Calculated properties

Task: estimate the r2SCAN result for melt-quenched amorphous Ag0.1Ge0.2Te0.4Se0.3 (remark: a learned potential made the glass).
Answer: static relative permittivity ε_r 21.6

Q: What does r²SCAN with HSE06's shift give for melt-quenched amorphous SiO2-K2O-GeO2-MgO (10.9 mol% GeO2, 9.8 mol% MgO and 8.7 mol% K2O, balance SiO2) (remark: a learned potential made the glass)?
A: The calculated optical band gap E_g from the Tauc plot is 5.67 eV and the index of refraction at 633 nm is 1.506.

Task: estimate the r2SCAN result for melt-quenched amorphous Si0.51B0.49O1.15N0.4 (remark: a learned potential made the glass).
Answer: static relative permittivity ε_r 4.11

Task: estimate the r2SCAN result for a-Co75B20Ta5 (remark: a learned potential made the glass).
Answer: volumetric mass density 9.160 g/cm^3, CN_avg 12.2, mean bond distance 2.425 Å and formation energy per atom (E_form) 0.00564 eV/atom